Calculated properties

According to DFT (LDA), wurtzite AlN with Mg on 16.7% of the cation sites and Zr on 16.7% of the cation sites ((0001) film at +1% biaxial strain, one quasi-random Al32Mg8Zr8N48 cell, single domain) (remark: the same calculation in r2SCAN+rVV10 missed its lab check) has a piezoelectric strain coefficient d33,f of a clamped thin film, normal to the film plane of 15.75 pm/V.
At the r2SCAN+rVV10 level, w-AlN:B with B at 8.33% of cation sites ((0001)-oriented film at +3% biaxial strain, single Al44B4N48 special quasirandom structure, monodomain) (remark: this method missed its lab check) shows a piezoelectric strain coefficient d33,f of a clamped thin film, normal to the film plane of 7.00 pm/V.
According to DFT-PBEsol, calcium-doped HfO2 in the polar Pca2_1 phase, Ca on 3.12% of cation sites with compensating V_O on 1.56% of O sites ((111) layer strained biaxially by +3%, random alloy modelled by a single Hf31CaO63 SQS, no domain walls, long axis as 1 and polarization direction as 3, fluorite taken as the nonpolar reference) (remark: not checked against measurements; functionals disagree widely) has a piezoelectric strain coefficient d33,f of a clamped thin film, normal to the film plane of 4.08 pm/V.
According to DFT (r2SCAN), polar orthorhombic (Pca21) ZrO2 with Al on 12.5% of the cation sites, Si on 6.25% of the cation sites and compensating vacancies on 3.12% of the O sites (stress-free, one quasi-random Zr26Al4Si2O62 cell, single domain, axis 1 the long one and 3 along the polarization as counted from fluorite) (remark: not checked against measurements; the polar phase is strongly distorted) has a thin-film piezoelectric coefficient d33,f along c, substrate-clamped of -4.01 pm/V.
At the DFT-PBEsol level, polar orthorhombic (Pca21) HfO2 with In on 6.25% of the cation sites and compensating vacancies on 1.56% of the O sites ((001) film at +2% biaxial strain, one quasi-random Hf30In2O63 cell, single domain, axis 1 the long one and 3 along the polarization as counted from fluorite) (remark: not checked against measurements) shows a piezoelectric strain coefficient d33,f of a clamped thin film, normal to the film plane of -5.00 pm/V.
At the r2SCAN+rVV10 level, wurtzite ZnO with Mg on 16.7% of the cation sites ((0001) film at -3% biaxial strain, one quasi-random Zn40Mg8O48 cell, single domain) (remark: this method missed its lab check) shows a piezoelectric strain coefficient d33,f of a clamped thin film, normal to the film plane of 3.62 pm/V.
At the r2SCAN+rVV10 level, wurtzite AlN with Y on 33.3% of the cation sites ((0001) film at +3% biaxial strain, one quasi-random Al32Y16N48 cell, single domain) (remark: this method missed its lab check) shows a piezoelectric strain coefficient d33,f of a clamped thin film, normal to the film plane of 12.64 pm/V.
At the DFT (r2SCAN) level, silicon-doped ZrO2 in the polar Pca2_1 phase, Si on 6.25% of cation sites ((001) layer strained biaxially by -2%, random alloy modelled by a single Zr30Si2O64 SQS, no domain walls, long axis as 1 and polarization direction as 3, fluorite taken as the nonpolar reference) (remark: not checked against measurements; functionals disagree widely) shows a piezoelectric strain coefficient d33,f of a clamped thin film, normal to the film plane of -2.62 pm/V.